We ran PBE+U on ScAg2FeF7 (Imma, #74) and found that its computed gap between filled and empty bands at the mesh's k-points, which can be wider than the band gap (0 if under 0.1 eV) is 1.28 eV.
We ran DFT-PBE on Fe2Pd3CuC (Fd-3m) and found that its computed gap between filled and empty bands at the mesh's k-points, which can be wider than the band gap (0 if under 0.1 eV) is 0.00 eV.
When Ta3Ni3B (Fd-3m) is calculated with DFT-PBE, the computed gap between filled and empty bands at the mesh's k-points, which can be wider than the band gap (0 if under 0.1 eV) is 0.00 eV.
We ran DFT-PBE on LuV4Sn2 (Pnnm, #58) and found that its computed gap between filled and empty bands at the mesh's k-points, which can be wider than the band gap (0 if under 0.1 eV) is 0.00 eV.
We ran DFT-r2SCAN on Na4CrO4 (P-1, #2) and found that its computed gap between filled and empty bands at the mesh's k-points, which can be wider than the band gap (0 if under 0.1 eV) is 1.57 eV.
We ran DFT-PBE on Ca2Co3Sb4 (I4/mmm, #139) and found that its computed gap between filled and empty bands at the mesh's k-points, which can be wider than the band gap (0 if under 0.1 eV) is 0.00 eV.
We ran PBE+U on Ba5EuGe6Si2 (Cmmm, #65) and found that its computed gap between filled and empty bands at the mesh's k-points, which can be wider than the band gap (0 if under 0.1 eV) is 0.00 eV.
We ran PBE+U on Li2MnNiF7 (Imma, #74) and found that its computed gap between filled and empty bands at the mesh's k-points, which can be wider than the band gap (0 if under 0.1 eV) is 1.49 eV.
When Cs4CrO4 (C2/c) is calculated with DFT-r2SCAN, the computed gap between filled and empty bands at the mesh's k-points, which can be wider than the band gap (0 if under 0.1 eV) is 1.29 eV.
We ran DFT-r2SCAN on AgPbFeF6 (P-31c, #163) and found that its computed gap between filled and empty bands at the mesh's k-points, which can be wider than the band gap (0 if under 0.1 eV) is 1.56 eV.
We ran PBE+U on Ba3MgV2O9 (P-3m1) and found that its computed gap between filled and empty bands at the mesh's k-points, which can be wider than the band gap (0 if under 0.1 eV) is 1.53 eV.
When YCr5Fe7 (Imm2) is calculated with DFT-PBE, the computed gap between filled and empty bands at the mesh's k-points, which can be wider than the band gap (0 if under 0.1 eV) is 0.00 eV.
We ran DFT-PBE on W2NiBP2 (C2/m, #12) and found that its computed gap between filled and empty bands at the mesh's k-points, which can be wider than the band gap (0 if under 0.1 eV) is 0.00 eV.
We ran DFT-r2SCAN on Zn2Fe2Ir2O9 (P-3c1, #165) and found that its computed gap between filled and empty bands at the mesh's k-points, which can be wider than the band gap (0 if under 0.1 eV) is 0.00 eV.
We ran DFT-r2SCAN on K2Co2Nb4O13 (C2/m) and found that its computed gap between filled and empty bands at the mesh's k-points, which can be wider than the band gap (0 if under 0.1 eV) is 1.22 eV.
We ran PBE+U on BiCr2SbO6 (R3) and found that its computed gap between filled and empty bands at the mesh's k-points, which can be wider than the band gap (0 if under 0.1 eV) is 1.66 eV.
We ran DFT-r2SCAN on Cs3NiFeO4 (Cmcm, #63) and found that its computed gap between filled and empty bands at the mesh's k-points, which can be wider than the band gap (0 if under 0.1 eV) is 0.42 eV.
When Ba4SrMn5O15 (P4/mmm, #123) is calculated with DFT-r2SCAN, the computed gap between filled and empty bands at the mesh's k-points, which can be wider than the band gap (0 if under 0.1 eV) is 0.00 eV.
When Li2MnS2O8 (P21/c) is calculated with PBE+U, the computed gap between filled and empty bands at the mesh's k-points, which can be wider than the band gap (0 if under 0.1 eV) is 5.00 eV.
We ran DFT-r2SCAN on Mg3Cr4O6F6 (I-43m, #217) and found that its computed gap between filled and empty bands at the mesh's k-points, which can be wider than the band gap (0 if under 0.1 eV) is 1.76 eV.
We ran DFT-r2SCAN on FeAu2F8 (P2_1/c, #14) and found that its computed gap between filled and empty bands at the mesh's k-points, which can be wider than the band gap (0 if under 0.1 eV) is 0.00 eV.
When ScCr4Sb2 (P4_2nm, #102) is calculated with DFT-PBE, the computed gap between filled and empty bands at the mesh's k-points, which can be wider than the band gap (0 if under 0.1 eV) is 0.00 eV.
We ran PBE+U on LuSbV2O8 (I-4m2) and found that its computed gap between filled and empty bands at the mesh's k-points, which can be wider than the band gap (0 if under 0.1 eV) is 2.31 eV.
When NaCoTaO4 (P4_322, #95) is calculated with PBE+U, the computed gap between filled and empty bands at the mesh's k-points, which can be wider than the band gap (0 if under 0.1 eV) is 3.03 eV.